DFT results

* Ga₂Te₃Se₂ (space group C2/m, #12): HSE06+D3(BJ) (remark: doubtful: the cell and its end members may not have kept one structure) alloy formation enthalpy from the C2/m parent compounds Ga₂Se₅ and Ga₂Te₅ -0.854 meV per atom